[r²SCAN] amorphous In-Ga-Zn oxide (In:Ga:Zn = 1:1:2), In atom (neighbours O at 2.13, 2.17, 2.17, 2.18, 2.21 and 2.31 Å; nearest metal Zn at 3.01 Å; 3.83 Å from the defect) at interstitial H (charge 0; as H on metal; nearest metals Zn at 1.7 Å, Zn at 2.0 Å, Ga at 2.6 Å, Ga at 3.3 Å and In at 3.3 Å) (remark: a learned potential made the glass; the structure isn't a minimum in HSE06; this form is never the stable one in HSE06): net s spin on the atom (in its PAW sphere) = -0.003 electrons, net p spin on the atom (in its PAW sphere) = -0.002 electrons, net d spin on the atom (in its PAW sphere) = 0.001 electrons
[LAK on r2SCAN geometries] amorphous InGaZnO4 of low density (4.75 g/cm³), O atom (neighbours Ga at 1.85 Å (which has 4 O), Zn at 1.90 Å (4 O), Zn at 1.94 Å (4 O); 2.35 Å from the defect) at interstitial H (charge 0; as H on metal; nearest metals Zn at 1.8 Å, Zn at 1.8 Å, In at 2.7 Å, Ga at 2.9 Å and In at 3.1 Å) (remark: a learned potential made the glass; the structure isn't a minimum in HSE06; this form is never the stable one in HSE06): net s spin on the atom (in its PAW sphere) = 0.006 electrons, net p spin on the atom (in its PAW sphere) = 0.109 electrons
[LAK on r2SCAN geometries] In-Ga-Zn oxide (amorphous, 5:1:6 metal atomic ratio), In atom (neighbours O at 2.11, 2.14, 2.16, 2.20, 2.26 and 2.28 Å; nearest metal Zn at 2.90 Å; 5.02 Å from the defect) at an O vacancy (charge +1; the missing O was bonded to 1 In, 1 Ga and 1 Zn; nearest metals Zn at 1.7 Å, Ga at 1.9 Å, In at 2.7 Å, Zn at 3.3 Å and Zn at 3.3 Å) (remark: a learned potential made the glass; it may ionize in a larger cell; this form is never the stable one in HSE06): net s spin on the atom (in its PAW sphere) = 0.003 electrons, net p spin on the atom (in its PAW sphere) = 0.003 electrons, net d spin on the atom (in its PAW sphere) = 0.001 electrons
[r²SCAN] amorphous oxide of Ga and Zn in the atomic ratio 1:1, Ga atom (neighbours O at 1.80, 1.83, 1.91 and 1.96 Å; nearest metal Zn at 2.83 Å; 3.11 Å from the defect) at an O vacancy (charge +1; the missing O was bonded to 1 Ga and 3 Zn; nearest metals Zn at 1.6 Å, Zn at 1.7 Å, Zn at 2.4 Å, Ga at 3.1 Å and Ga at 3.3 Å) (remark: a learned potential made the glass; this form is never the stable one in HSE06): net s spin on the atom (in its PAW sphere) = 0.002 electrons, net p spin on the atom (in its PAW sphere) = 0.000 electrons, net d spin on the atom (in its PAW sphere) = 0.000 electrons